Calculated properties

With B2GP-PLYP-D3(BJ)//ωB97X-D3(BJ), we obtain for the formation of the MoSF2⁺/F⁻ ion pair in electron collisions with free MoSF3 molecules (remark: not checked against measurements; spin-contaminated) a thermodynamic threshold energy at 0 K of 10.38 eV.
Calculations on the gas-phase dissociative electron attachment e⁻ + CNMe → CN⁻ + CH3 (parent molecule: methyl isocyanide) with ωB97M-V//ωB97X-D3(BJ) (remark: not checked against measurements) yield a thermodynamic threshold energy at 0 K of 0.38 eV.
With ωB97M-V//ωB97X-D3(BJ), we obtain for the gas-phase ion-pair process e⁻ + Al(CF3)Cl2 → AlCl2⁺ + CF3⁻ + e⁻ (remark: not checked against measurements) a thermodynamic threshold energy at 0 K of 9.28 eV.
Calculations on the gas-phase ion-pair formation e⁻ + AlF3(NHMe2) → AlF3⁻ + HNMe2⁺ + e⁻ with ωB97M-V//ωB97X-D3(BJ) (remark: not checked against measurements) yield a thermodynamic threshold energy at 0 K of 9.28 eV.
With r²SCAN-D4//ωB97X-D3(BJ), we obtain for gas-phase dissociative electron capture by [ZrCl4(py)] producing [ZrCl4]⁻ and neutral pyridine (py: pyridine) (remark: not checked against measurements) a thermodynamic threshold energy at 0 K of -0.58 eV.
With ωB97M-V//ωB97X-D3(BJ), we obtain for the gas-phase dissociative electron attachment e⁻ + n-C3F7OCF=CF2 → CF3CF2CFOCFCF2⁻ + F (parent molecule: perfluoro(propyl vinyl ether)) (remark: not checked against measurements) a thermodynamic threshold energy at 0 K of 2.74 eV.
With B2GP-PLYP-D3(BJ)//ωB97X-D3(BJ), we obtain for the gas-phase dissociative ionization e⁻ + PtH2 → PtH⁺ + H + 2 e⁻ (remark: not checked against measurements) a thermodynamic threshold energy at 0 K of 12.45 eV.
Calculations on dissociative electron attachment to gas-phase MgH(NH2) yielding H⁻ and Mg(NH2) with PBE0-D3(BJ)//ωB97X-D3(BJ) (remark: not checked against measurements) yield a thermodynamic threshold energy at 0 K of 2.22 eV.
With r²SCAN-D4//ωB97X-D3(BJ), we obtain for e + WOCl4(OH2) → H2O + WOCl4+ + 2e (dissociative ionization, gas phase) (remark: not checked against measurements) a thermodynamic threshold energy at 0 K of 10.81 eV.
With ωB97M-V//ωB97X-D3(BJ), we obtain for dissociative electron attachment to gas-phase SiCl3(O2CH) yielding Cl⁻ and SiCl2(O2CH) (remark: not checked against measurements) a thermodynamic threshold energy at 0 K of 1.25 eV.
Calculations on the gas-phase dissociative ionization e⁻ + ZnMe(NHtBu) → ZnMe⁺ + NHtBu + 2 e⁻ with B2GP-PLYP-D3(BJ)//ωB97X-D3(BJ) (remark: not checked against measurements) yield a thermodynamic threshold energy at 0 K of 10.62 eV.
With r²SCAN-D4//ωB97X-D3(BJ), we obtain for the gas-phase dissociative ionization e⁻ + In(NMe2)2 → In(NMe2)⁺ + NMe2 + 2 e⁻ (remark: not checked against measurements) a thermodynamic threshold energy at 0 K of 7.43 eV.
Calculations on the gas-phase ion-pair formation e⁻ + GeMe3(dmae) → GeMe2(dmae)⁺ + CH3⁻ + e⁻ (dmae: 2-dimethylaminoethoxo) with r²SCAN-D4//ωB97X-D3(BJ) (remark: not checked against measurements) yield a thermodynamic threshold energy at 0 K of 7.72 eV.
Calculations on the gas-phase dissociative electron attachment e⁻ + Si(OH)2(OMe)2 → Si(OH)(OMe)2 + OH⁻ with r²SCAN-D4//ωB97X-D3(BJ) (remark: not checked against measurements) yield a thermodynamic threshold energy at 0 K of 4.00 eV.
With ωB97M-V//ωB97X-D3(BJ), we obtain for the gas-phase dissociative electron attachment e⁻ + BCl(NEtMe) → BCl + NEtMe⁻ (remark: not checked against measurements) a thermodynamic threshold energy at 0 K of 2.96 eV.
Calculations on the gas-phase dissociative electron attachment e⁻ + CuCp(C2H4) → Cu(C2H4)⁻ (as loosely held pieces) + Cp with ωB97M-V//ωB97X-D3(BJ) (remark: not checked against measurements) yield a thermodynamic threshold energy at 0 K of 2.80 eV.
Calculations on the electron-induced loss of a singly charged iodine cation from gas-phase InClI leaving neutral InCl and 2 free electrons with ωB97M-V//ωB97X-D3(BJ) (remark: not checked against measurements) yield a thermodynamic threshold energy at 0 K of 11.10 eV.
With CCSD(T)//ωB97X-D3(BJ), we obtain for the gas-phase dissociative electron attachment e⁻ + ZnEt(OEt) → Zn(OEt) + C2H5⁻ (remark: not checked against measurements) a thermodynamic threshold energy at 0 K of 3.30 eV.
With CCSD(T)//ωB97X-D3(BJ), we obtain for the gas-phase ion-pair formation e⁻ + GeMe3Cl → GeMe2Cl⁺ + CH3⁻ + e⁻ (remark: not checked against measurements) a thermodynamic threshold energy at 0 K of 10.35 eV.
Calculations on the gas-phase dissociative ionization e⁻ + InCl2(OPh) → InCl2 + OPh⁺ + 2 e⁻ with PBE0-D3(BJ)//ωB97X-D3(BJ) (remark: not checked against measurements) yield a thermodynamic threshold energy at 0 K of 10.77 eV.
With CCSD(T)//ωB97X-D3(BJ), we obtain for the formation of the MoCl⁺/O⁻ ion pair in electron collisions with free MoOCl molecules (remark: not checked against measurements; some of this molecule's thresholds have a large triples correction) a thermodynamic threshold energy at 0 K of 13.11 eV.
Calculations on the gas-phase ion-pair formation e⁻ + AsH2Et → AsH2⁻ + C2H5⁺ + e⁻ with B2GP-PLYP-D3(BJ)//ωB97X-D3(BJ) (remark: not checked against measurements) yield a thermodynamic threshold energy at 0 K of 9.47 eV.
Calculations on the gas-phase ion-pair formation e⁻ + Mo(allyl)(CO) → Mo(CO)⁺ + allyl⁻ + e⁻ with ωB97M-V//ωB97X-D3(BJ) (remark: not checked against measurements; unsure, as CCSD(T) disagrees; a ground state's spin is unsure) yield a thermodynamic threshold energy at 0 K of 8.58 eV.
Calculations on the gas-phase dissociative ionization e⁻ + Si(O)HMe → Si(O)H + CH3⁺ + 2 e⁻ with CCSD(T)//ωB97X-D3(BJ) (remark: not checked against measurements) yield a thermodynamic threshold energy at 0 K of 13.38 eV.